Simulation summary

According to DFT-r2SCAN, indium-site germanium in cubic La6In2NF (Fm-3m) (1 out of 8) has a lattice constant a of 10.23 Å, a mean distance from the doped site to its 12 nearest neighbours of 3.559 Å and a change in volume per atom of -1.025 %.